First-principles data

Calculations on AlTiPt2 (Pmmn) with r²SCAN yield an avg. Bader charge (Pt) of -1.73 e, an avg. Bader charge (Ti) of 1.57 e and an avg. Bader charge (Al) of 1.89 e.

With r²SCAN, we obtain for Al4Ca3Si2 (P-62m) an avg. Bader charge (Ca) of 1.31 e, an avg. Bader charge (Al) of 0.10 e and an avg. Bader charge (Si) of -2.16 e.

With r²SCAN, we obtain for Cu2PtPd9 (P4/mmm) an avg. Bader charge (Pd) of -0.04 e, an avg. Bader charge (Pt) of -0.21 e and an avg. Bader charge (Cu) of 0.31 e.

Calculations on SnCa2Br6 (P-31m) with r2SCAN+rVV10 yield an avg. Bader charge (Ca) of 1.56 e, an avg. Bader charge (Sn) of 1.18 e and an avg. Bader charge (Br) of -0.72 e.

Calculations on PtTi6Se2 (P-62m) with r²SCAN yield an avg. Bader charge (Ti) of 1.03 e, an avg. Bader charge (Pt) of -2.68 e and an avg. Bader charge (Se) of -1.75 e.

With r²SCAN, we obtain for CrCu3Te2S2 (Cmm2) an avg. Bader charge (Cu) of 0.38 e, an avg. Bader charge (Cr) of 1.07 e, an avg. Bader charge (Te) of -0.32 e and an avg. Bader charge (S) of -0.79 e.

With r²SCAN, we obtain for IrNiGe2 (P21/m) an avg. Bader charge (Ni) of -0.06 e, an avg. Bader charge (Ir) of -0.74 e and an avg. Bader charge (Ge) of 0.40 e.

With r²SCAN, we obtain for ZnCu2PtTi (P21/m) an avg. Bader charge (Ti) of 1.47 e, an avg. Bader charge (Pt) of -1.29 e, an avg. Bader charge (Cu) of -0.16 e and an avg. Bader charge (Zn) of 0.13 e.